Simulation summary

gaseous Ta(OEt)5, name: pentaethoxotantalum; binary-encounter-Bethe (BEB) theory on G0W0 levels//ωB97X-D3(BJ) (remark: not checked against measurements); peak total electron-impact ionization cross section: 43.9 Å²; electron energy at the peak of the ionization cross section: 78 eV
Ta in Im-3m, Ti migration by the vacancy mechanism, path: the lowest for long-range travel, on Ta's site, paired with a vacancy of Ta; DFT (PBEsol) (remark: a rival form or path lies close; this method missed its lab check); migration volume (positive if pressure raises the barrier): -0.2 Å³; slope of the migration barrier with tensile biaxial strain in the (110) plane (minimum over orientations): -44 meV/%; slope of the migration barrier with tensile biaxial strain in the (110) plane (maximum over orientations): 49 meV/%; slope of the migration barrier with tensile strain under uniaxial stress along [100] (minimum over orientations): 0 meV/%; slope of the migration barrier with tensile strain under uniaxial stress along [100] (maximum over orientations): 1 meV/%
Ir(111) surface with a 1/4 ML (2×2) oxygen overlayer in fcc hollow sites, intact adsorbed tBuOH, θ = 0.98 nm⁻²; r2SCAN on r2SCAN+rVV10 geometries; work function with the adsorbate: 4.61 eV
neodymium-doped ZrO$_2$ in the polar Pca2_1 phase, Nd on 6.25% of cation sites with compensating V_O on 1.56% of O sites, ε$_{xx}$ = ε$_{yy}$ = 0% referred to the polar phase's (001) plane, this phase's own lowest-energy orientation, one SQS realization, Zr$_{30}$Nd$_2$O$_{63}$; r2SCAN+rVV10; effective coordination number of Nd: 6.5; mean bond length of Nd: 2.351 Å; effective coordination number of Zr: 6.6; mean bond length of Zr: 2.144 Å; effective coordination number of O: 3.3; mean bond length of O: 2.149 Å